(0 0 1) orthorhombic HfCrSi surface in Pnma, d_slab = 11.7 Å; HISS; density of states within about 0.2 eV of the Fermi energy 0.366 states/eV per atom
cubic SrAg5 in F-43m, neutral vacant silver site (Va_Ag) (16-fold site), 24 atoms per supercell; DFT (PBEsol); density of states within about 0.4 eV of the Fermi energy 0.386 states/eV per atom
rhombohedral MoBiF6 in R-3, substitutional lead on the bismuth site (Pb_Bi), 1/4 substitution; HSE06 hybrid DFT (remark: doubtful: it includes the strain energy of another functional's geometry); energy of substitution 0.27 eV
cubic YZrMo4 in F-43m, neutral vacant yttrium site (Va_Y), 24 atoms per supercell; HSE06 hybrid DFT; density of states within about 0.4 eV of the Fermi energy 0.857 states/eV per atom
Sc6IrAg5 in Immm, neutral Ag vacancy (site 2 of 3), 24-atom cell, from the pure elements; r2SCAN+SOC (remark: doubtful: it includes the strain energy of another functional's geometry); ΔE_f 1.09 eV
monoclinic ordered Sn0.5Ge0.25Si0.25 in Cm, neutral vacant tin site (Va_Sn) (next to 3 Ge and 1 Sn), relative to the pure elements, supercell of 24 atoms; r2SCAN+SOC (remark: doubtful: it includes the strain energy of another functional's geometry); ΔE_f 2.51 eV
orthorhombic PuSb2 in Cmce; optPBE-vdW; magnetization M 1.66 μ_B/atom
orthorhombic Ca2Ti2SO5 in Fmm2; DFT (PBEsol); enthalpy of formation -2.95 eV/atom
monoclinic Al3B2P4As in Cm, substitutional indium on the aluminum site (In_Al) (next to 1 As and 3 P), 1/21 substitution; r2SCAN meta-GGA; energy of substitution 1.07 eV
rhombohedral Mg2CoZn3 in R-3m, neutral magnesium-on-cobalt antisite (Mg_Co), relative to the pure elements, supercell of 24 atoms; MACE-MPA-0 (machine-learned potential); ΔE_f 0.59 eV
monoclinic La6GeTe5 in C2/m; HSE06 hybrid DFT; calculated bandgap 0.00 eV
triclinic ZnBi2F12 in P-1; SevenNet-0+D3(BJ) (machine-learned potential); enthalpy of formation -1.89 eV/atom
orthorhombic Y2LuAu5 in Amm2; OFR2 (remark: doubtful: the cell and its end members may not have kept one structure); enthalpy of mixing ΔH_mix from the P-62m end members Y3Au5 and Lu3Au5 -2.688 meV per atom
(0 1 0) monoclinic Sn5GeSe6 surface in C2/m, d_slab = 12.5 Å; HSE06 hybrid DFT (remark: doubtful: it includes the strain energy of another functional's geometry); surface formation energy 0.11 J/m^2
ZrNbSi in Pnma, (010) surface, 3.6 Å film; r2SCAN meta-GGA; density of states within about 0.2 eV of the Fermi energy 0.755 states/eV per atom
AgCu2PS4 in Pmn21; mTASK; calculated largest E_g near the Fermi energy 2.370 eV; calculated gap between the highest occupied and lowest unoccupied levels 2.370 eV
(0 0 1) orthorhombic LaZrCu surface in Cmcm, d_slab = 9.9 Å; DFT (PBEsol); surface formation energy 1.27 J/m^2
trigonal La6RhSn2 in P31m, neutral vacant lanthanum site (Va_La) (12-fold site), 27 atoms per supercell; PBEsol+DMFT; largest long-lived d-shell local moment in the paramagnetic state 0.049 μ_B; maximum instantaneous local moment of a d shell 1.218 μ_B
monoclinic HfPt2S3Se3 in Cm; SCAN+rVV10; orientationally averaged effective hole mass (harmonic average) 0.347 m₀
CrCo3, (0001) film, about 8 Å thick, with Ir for the outermost Co; DFT (PBEsol) (remark: doubtful); largest local spin magnetic moment μ_spin 0.422 μ_B
trigonal Hf2PdNi3Al2 in P3m1, neutral interstitial palladium (Pd_i), 32 atoms per supercell; HSE06 hybrid DFT; density of states within about 0.4 eV of the Fermi energy 0.397 states/eV per atom
CsTlF2 in C2/m, (001) surface, 5.4 Å film; DFT-LDA; calculated lowest direct bandgap 4.086 eV
tetragonal Hf3Mn2Fe in P4/mmm; SevenNet-l3i5 (machine-learned potential); single-crystal elastic constant C44 3.47 GPa; ν_H 0.455; polycrystalline longitudinal elastic wave velocity v_l 3.752 km/s; polycrystalline transverse sound velocity 1.081 km/s; θ_D from elastic constants 145.9 K
InAl3B2As6 in P1, Si substituting for B (site 1 of 2), 1 in 4; AM05 (remark: doubtful: it includes the strain energy of another functional's geometry); energy of substitution -1.02 eV